First-principles data

LuAl$_{2}$ (Fd$\bar{3}$m), no deviation from stoichiometry; PBEsol + transition-state theory with r2SCAN vibrations (remark: the same calculation in r2SCAN missed its lab check on diffusion in compounds; a lower path may exist); -d ln D/d(1/k$_{BT}$) at 300 °C, D being the net-transport (not tracer) diffusivity of Lu 2.89 eV; log₁₀(D / cm² s⁻¹) for net Lu transport at 100 °C (non-tracer) -41.0; log₁₀(D / cm² s⁻¹) for net Lu transport at 300 °C (non-tracer) -27.4; log₁₀(D / cm² s⁻¹) for net Lu transport at 400 °C (non-tracer) -23.6
Ga-Zn-O in the amorphous phase (Ga:Zn at. ratio 1:1), O atom (bonded to 2 Ga and 2 Zn; 3.66 Å from the defect) at interstitial H (charge +1; as a hydroxyl; nearest metals Ga at 2.2 Å, Zn at 2.4 Å, Zn at 2.5 Å, Zn at 2.6 Å and Ga at 2.7 Å); DFT (r2SCAN) (remark: such values missed their lab check; a learned potential made the glass); ¹⁷O quadrupole coupling C_Q (eQV_zz/h) 3.30 MHz; EFG tensor asymmetry 0.80
an adlayer of atomic Br on Si-terminated hexagonal MoSi2(10-11), 1.07 nm² cell; RPBE//rev-vdW-DF2 (remark: not checked against measurements; the surface itself rearranges); mean reaction energy per adsorbate for forming the adlayer from Br$_{2}$(g), at 1.9 nm⁻² -1.33 eV; mean reaction energy per adsorbate for forming the adlayer from Br$_{2}$(g), at 5.6 nm⁻² -1.20 eV; mean reaction energy per adsorbate for forming the adlayer from Br$_{2}$(g), at 6.6 nm⁻² -1.17 eV; mean reaction energy per adsorbate for forming the adlayer from Br$_{2}$(g), at 7.5 nm⁻² -1.10 eV; mean reaction energy per adsorbate for forming the adlayer from Br$_{2}$(g), at 8.4 nm⁻² -1.04 eV
Si$_{2}$ adsorbed on Si-terminated PtSi(011) (axes b < a < c); rev-vdW-DF2 (remark: this method missed its lab check); ΔE$_{f}$ [SiH$_{4}$(g)/H$_{2}$(g) reference] -0.22 eV
gas-phase reaction AlMe(OH)2 → Al(OH)2 + Me; PBE0-D3(BJ) (remark: not checked against measurements); bond-breaking enthalpy at 298 K 338.6 kJ/mol; molar reaction entropy Δ_rS_m at 298 K and 1 bar 144 J/(mol K)
orthorhombic Sb2Se3 (Pnma), Si on Sb's site, on the 4c site with 5 Se neighbours at a mean 2.84 Å, with the pure elements as reservoirs; hybrid DFT (HSE06) (remark: a lower state may be missing; not checked against measurements); formation energy ΔE$_{f}$ with the Fermi level at the center of the bandgap 0.19 eV; most stable charge state with the Fermi level at midgap 1 e; formation energy E$_{f}$ of the defect with charge +1 for a Fermi level at the top of the valence band -0.54 eV
pristine Si(001)(2×1), band of the skeletal bend at C bonded to four Si (mixed with the C-Si stretch of SiH3 bonded to C; one mode per cell) at the reacting site after the step SiH4(g) → SiH3* + H* (at the two atoms of one dimer (bare Si and bare C)), slab model with a cell area of 2.4 nm²; DFT (PBEsol) (remark: not checked against measurements; the product may have lower forms); I$_{IR}$ per cell (E ⊥ surface) 0.5 km/mol
methyl-functionalized amorphous SiO$_{2}$ (model of SiOCH) with 2.8 Si-CH$_{3}$/nm² and 1.4 OH/nm², tricarbonyl(trimethylenemethane)ruthenium adsorbed on a full inhibitor layer of (dimethylamino)dimethyl(octyl)silane (bound by SiMe2(nOct)(NMe2) + H* → SiC10H23* + C2H7N; 0.7 per nm²), cell footprint 1.45 nm², gas pressure set to 10 Pa; transition-state theory on optB88-vdW//r2SCAN+rVV10 (remark: not checked against measurements; one patch of a glass that a learned potential made; the slab may have a lower form; with estimated vibrations); log₁₀ of the equilibrium fractional surface coverage of the undissociated molecule at 250 °C, reactions excluded -7.5
aqueous Ga–As oxidation reaction between H$_{2}$O$_{2}$ and the Ga(OH)$_{2}$(H$_{2}$O)–AsH$_{2}$ molecular cluster model of GaAs, multistep oxidation in 1 M etchant with 3 extra explicit solvent waters; ωB97M-V/SMD//B3LYP-D4 (remark: this method missed its lab check; probably too high, as this functional overestimates saddles with a long O-O bond; includes the metal's uptake of water; the metal may hold too few waters); Gibbs energy of the first transition state relative to the separated reactants (As-O forms, O-O breaks and 2 H transfers, 25 °C) 115.2 kJ/mol
aqueous conversion of [Co(C2H3O2)(H2O)5]²⁺ (octahedral, singlet, ligand bound by 1 carboxyl O) to [Co(C2H4O2)(OH)(H2O)4]²⁺ (octahedral, quintet, ligand bound by 1 carboxyl O, protonated at carboxyl O), balanced by liquid water; ligand, in any protonation state: acetate; r2SCAN-D4/SMD//B3LYP-D4 with no outer waters (remark: not checked against measurements); Gibbs energy change under standard-state conditions at 25 °C 38.1 kJ/mol
gas-phase reaction Ti(NH2)(NMe2)3 → Ti(NMe2)3 + NH2; PBE0-D3(BJ) (remark: not checked against measurements); bond-breaking enthalpy at 298 K 363.9 kJ/mol; molar reaction entropy Δ_rS_m at 298 K and 1 bar 148 J/(mol K)
first intermediate in the aqueous cleavage of the Si-N bond of Si(NH2)3-NHSiH3 (a cluster model of silicon nitride) by HF with H3O⁺, 3 further explicit waters, etchant at 1 mol/L, its parts already together, associative path; at this point: adduct; ωB97M-V/SMD//B3LYP-D4; WBI(Si–N_leaving) 0.81; IAO partial charge of the central Si 1.79 e; intrinsic atomic orbital (IAO) charge of the departing nitrogen -1.17 e; Wiberg bond index of the newly formed Si–F bond 0.49
CH$_{3}$C(CH)(CH$_{3}$)NH$_{2}$* on Mo(110); RPBE//rev-vdW-DF2 (remark: the same calculation in rev-vdW-DF2 missed its lab check); formation energy (gas-phase references: CH$_{4}$, NH$_{3}$, H$_{2}$) 3.39 eV
pair of neutral V and Xe atoms in vacuum, lowest electronic state found, relative to the separated-atom limit; scalar-relativistic LDA (remark: not checked against measurements); interatomic potential at 0.7 Å 640.7 eV; interatomic potential at 0.8 Å 404.7 eV; interatomic potential at 0.9 Å 266.7 eV; interatomic potential at 1 Å 177.2 eV; interatomic potential at 1.1 Å 117.1 eV; interatomic potential at 1.2 Å 78.63 eV
the aqueous reaction SiF(OSiH3)3 + H2O2 → HF + Si(OOH)(OSiH3)3, undissociated molecules at 1 mol/L in pure water, no explicit solvent; DLPNO-CCSD(T)/CBS//B3LYP-D4 plus ωB97M-V/SMD solvation (remark: checked against only a few measurements; the continuum hydrates HF too weakly); free-energy change ΔG from reactants to products at 25 °C 57.0 kJ/mol
Si-N bond scission by aqueous HCl in SiF$_{3}$-N(SiH$_{3}$)$_{2}$ (a model cluster for Si3N4), microsolvated by 3 additional H2O, c(preassociated etchant) = 1 mol/L, associative path; ωB97M-V/SMD//B3LYP-D4 (remark: this method missed its lab check); electronic energy of the adduct (third intermediate) referenced to the infinitely separated reactants -49.5 kJ/mol; electronic energy of the fourth transition state relative to the separated reactants (Si-Cl forms and H transfer) -18.8 kJ/mol; electronic energy of the adduct formed as the fourth intermediate, taking the reactants at infinite separation as zero -35.5 kJ/mol; electronic energy of the fifth transition state (Si–N bond breaking) relative to the isolated reactants -21.8 kJ/mol; electronic energy change from the isolated reactants to the product complex -49.8 kJ/mol
otherwise H-saturated 4H-SiC(11$\bar{2}$0), reaction SiHCl3(g) → SiCl3* + H* (dissociative adsorption; SiCl3 goes to the Si atom and H to the C atom) at two bonded surface atoms (bare Si and bare C), 1.07 nm² simulation cell; r2SCAN+rVV10; Si-Si internuclear distance across the new bond in the optimized product structure 2.44 Å; H-C bond length of the newly formed bond in the product 1.10 Å
amorphous Ga-Zn oxide (Ga:Zn = 1:5), Zn atom (neighbours O at 1.93, 1.96, 2.00 and 2.03 Å; nearest metal Zn at 2.91 Å; 5.93 Å from the defect) at an O vacancy holding one H (charge 0; as H on metal; the missing O was bonded to 1 Ga and 2 Zn; nearest metals Ga at 1.6 Å, Zn at 2.1 Å, Zn at 2.9 Å, Zn at 3.1 Å and Zn at 3.5 Å); HSE06 on r2SCAN geometries (remark: a learned potential made the glass; this form is never the stable one in HSE06); integrated s spin density within the atom's PAW sphere 0.001 electrons; on-site p spin magnetisation within the PAW radius 0.001 electrons; d-orbital spin population in the atom's PAW sphere 0.001 electrons
(CH$_{3}$)$_{3}$CNH$_{2}$ adsorbed on NH-precovered Rh(111) with 7.9 NH per nm², periodic surface cell of 1.01 square nanometres; rev-vdW-DF2 (remark: this method missed its lab check on clean surfaces); chemisorption or physisorption energy (negative if bound) -0.56 eV
the reaction cyclo[CH2CH2CH2CHCHCH]* → chd* + H* on Si-terminated Mo3Si(110), chd: 1,3-cyclohexadiene; harmonic transition-state theory on optB88-vdW//rev-vdW-DF2 (remark: the same calculation in rev-vdW-DF2 missed its lab check on barriers); lg(k$_{fwd}$/s⁻¹) at 200 °C 1.5; lg(k$_{fwd}$/s⁻¹) at 300 °C 3.5; lg(k$_{fwd}$/s⁻¹) at 400 °C 4.9; log₁₀(k_−1/s⁻¹), reverse step, per site with θ = 1 for each reacting adsorbate, T = 300 °C 7.5
clean Cu(111), C atom (in C3H7Cl2Si; bonded to 3 H and C) of reacted Si(nPr)Cl3 (split into C3H7Cl2Si (on Cu) and Cl (on Cu)), θ = 1.14 nm⁻²; r2SCAN on r2SCAN+rVV10 geometries (remark: other products may be lower; the hole is probably overscreened in this small cell; a charge-transfer final state, so the main line may lie higher); QTAIM charge of C in the presence of the core hole, including the hole's charge -1.12 e; screening electrons gained by the adsorbate with the core hole (Bader count, which overstates charge transfer) 0.52
V$_{3}$B$_{4}$ (Immm); RPBE (remark: not checked against measurements); specific Sharvin conductance, (111) plane 0.805 ×10¹⁵ S/m²; orientation-averaged ballistic conductance per unit area 0.801 ×10¹⁵ S/m²
zinc-blende gallium arsenide (F$\bar{4}$3m), Y$_{Ga}$ center, charge state 0, 1×10²⁰ defects per cm³; PBEsol (partly with r2SCAN force constants) + T-matrix and Boltzmann transport (remark: the same calculation in r2SCAN missed its lab check; from a small supercell, whose images affect the defect strongly); phonon thermal conductivity at 300 K with the defect's mass mismatch but unchanged force constants 34.8 W/mK; κ$_{L}$ (300 K, defect IFC perturbation only) 17.9 W/mK
an isolated pair of neutral Br and La atoms, lowest electronic state found, spin-unrestricted; scalar-relativistic ωB97M-V (remark: unlike r2SCAN's); number of unpaired electrons (n$_{α}$ − n$_{β}$) at r = 0.35 Å 0.00; number of unpaired electrons (n$_{α}$ − n$_{β}$) at r = 0.45 Å 0.00; number of unpaired electrons (n$_{α}$ − n$_{β}$) at r = 1.2 Å 0.00; number of unpaired electrons (n$_{α}$ − n$_{β}$) at r = 1.3 Å 2; number of unpaired electrons (n$_{α}$ − n$_{β}$) at r = 1.6 Å 0.00; number of unpaired electrons (n$_{α}$ − n$_{β}$) at r = 1.8 Å 0.00
bare W(110), surface W atom (bonded to H and 10 W, and to N of the adsorbate; 0.1 Å above the adsorbate-free surface's top heavy atom) beside the adsorbed product of the step aniline → NHPh* + H* (aniline dissociates at a bond to H), coverage 0.88 per nm²; RPBE ΔSCF on r2SCAN+rVV10 geometries (remark: its lab check passed, but had no case like this; the product may have lower forms); Fermi-referenced W 4f7/2 XPS binding energy calibrated to a single measured peak 31.40 eV; ΔE$_{B}$(W 4f7/2) relative to the substrate line 0.01 eV
reaction NbCp(CO)4(g) + Si2Cl6(g) + 23/6 H2(g) → NbSi2(s) + 5/3 CH3CCH(g) + 4 CO(g) + 6 HCl(g); r2SCAN+rVV10//rev-vdW-DF2 (remark: this method missed its lab check, putting depositions too far uphill); ZPE-uncorrected reaction energy (electronic energies only) 9.26 eV; ΔG at 200 °C with each gas at 1 bar 4.66 eV; ΔG at 300 °C with each gas at 1 bar 3.75 eV; ΔG at 400 °C with each gas at 1 bar 2.85 eV
rhombohedral molybdenum disulfide, Mg$_{Mo}$ center, atoms exchanged with reservoirs of the pure elements; hybrid DFT (HSE06) (remark: a lower state may be missing; a hybrid suits this metal reservoir poorly; not checked against measurements); formation energy ΔE$_{f}$ with the Fermi level at the center of the bandgap 3.39 eV; most stable charge state with the Fermi level at midgap -1 e; formation energy E$_{f}$ of the defect with charge -1 for a Fermi level at the top of the valence band 4.06 eV; formation energy E$_{f}$ of the defect with charge -2 for a Fermi level at the top of the valence band 4.78 eV
pair of neutral B and Os atoms in vacuum, energies in the center-of-mass system, classical scattering by the repulsive branch of the lowest state identified; scalar-relativistic CCSD(T) (remark: not checked against measurements); momentum-transfer cross section at 100 eV 2.51 Å²; momentum-transfer cross section at 300 eV 1.48 Å²; momentum-transfer cross section at 1000 eV 0.721 Å²; momentum-transfer cross section at 3000 eV 0.330 Å²
H solute at the Ir(111)∥bcc-Ta(110) CSL interface, A = 0.77 nm² per solute, coincidence lattice of 6:5 surface meshes, azimuthal rotation 19.5°, Ta strained by 0.8% and -1.3%; DFT (r2SCAN) (remark: this method missed its lab check; an idealized interface, with no sites tried inside the Ta; the conductor would break within itself first); Δ(2γ_int) per solute atom in the Rice-Wang model, solute on the Ir fracture surface (negative = embrittling) -0.27 eV; Δ(2γ_int), solute on the Ir fracture surface -0.06 J m⁻²
Ge (germanium) (Fd$\bar{3}$m), uniaxial tension along [111] superimposed on a constant hydrostatic pressure of 4 GPa, other stress components relaxed, stress and strain relative to the hydrostatic state; DFT (PBEsol); true tensile stress at 15% strain 16.1 GPa; true tensile stress at 17.5% strain 16.8 GPa; true tensile stress at 20% strain 16.9 GPa; true tensile stress at 22.5% strain 16.7 GPa; true tensile stress at 25% strain 16.3 GPa
wurtzite Al$_{0.83}$Sc$_{0.17}$N doped with 4.17% Gd on the cation sites, unstressed single-domain crystal, disorder represented by a single Al$_{38}$Sc$_{8}$Gd$_{2}$N$_{48}$ quasirandom cell; DFT (LDA) (remark: the same calculation in r2SCAN+rVV10 missed its lab check); d33 13.4 pm/V; d31 -5.3 pm/V; d15 -3.6 pm/V; effective piezoelectric coefficient d33,f of a clamped film along c 8.10 pm/V
gas-phase ion-pair formation e⁻ + TiEtCl → TiCl⁻ + C2H5⁺ + e⁻; B2GP-PLYP-D3(BJ)//ωB97X-D3(BJ) (remark: not checked against measurements); thermodynamic energy threshold E$_{thr}$ at 0 K 9.48 eV